DFT results

crystal & symmetry & case & theory & cubic forces at classical thermal displacements percent of harmonic & four phonon percent of heat carrying phonons scattering & tunnelling percent of conductivity \\
\hline
2H-MoSeS & P63mc & at 600 K & r2SCAN+rVV10 & 16 & 4 & 0.00 \\
rhombohedral CeCrB₂O₆ & R-3, no. 148 & at 300 K & r2SCAN+U & 13 & 6 & 5 \\
tetragonal NiMgF₄ & I4₁md, no. 109 & at 600 K & r2SCAN+U & 28 & 14 & 13 \\
monoclinic AuAsSe & Cm, no. 8 & at 600 K & r2SCAN+rVV10 & 26 & 18 & 1 \\